Simulation summary

Compound; Symmetry; System; Method; Remark; Result
PtPd2; P-3m1, no. 164; Ga incorporated on the Pt sublattice, substituted fraction x = 1/9; DFT (PBEsol); -; "cell length a 2.747 angstrom; c 6.710 angstrom; avg. dopant–NN distance (12 neighbors) 2.725 angstrom; relative variation of the volume per atom -0.311 %"
sinoite (Si2N2O); -; (010) slab, slab thickness = 8.2 Å; DFT (PBE); -; electron affinity χ 3.05 eV
Sc2Ge2Se5; P-3m1, no. 164; -; PBE0; -; computed energy gap 1.86 eV
MoAlB; C2/c; Mn substituting for Mo, 1 in 10; DFT (r2SCAN); doubtful; total magnetic moment per cell 2.687 Bohr magnetons
HfZrSi2(100) slab; P21/c, no. 14; slab thickness = 12.2 Å; revPBE; -; work function 4.21 eV
MgPb2; P-6m2, no. 187; -; DFT (PBE); -; density of states N(E) averaged over approximately EF ± 0.4 eV 0.496 states/eV per atom
GeO2; -; (001) film, about 7 Å thick; HSE06@PBE; -; computed energy gap 2.01 eV
langasite-type Ba3Zn3P2TeO14; -; Bi incorporated on the P sublattice, substituted fraction x = 1/4; DFT (PBE); -; "cell length a 8.731 angstrom; c 5.397 angstrom; avg. dopant–NN distance (4 neighbors) 2.014 angstrom; relative variation of the volume per atom 3.346 %"